Simulation summary

We ran LAK on r2SCAN geometries on an O atom (bonded to 1 In, 1 Ga and 1 Zn; 2.27 Å from the defect) at interstitial H (charge +1; as a hydroxyl; nearest metals Zn at 2.2 Å, Ga at 2.3 Å, In at 2.4 Å, In at 2.6 Å and Zn at 2.7 Å) in amorphous InGaZnO4 (a-InGaZnO4) (remark: such values missed their lab check; a learned potential made the glass) and found that its quadrupole coupling C_Q of ¹⁷O is 4.21 MHz.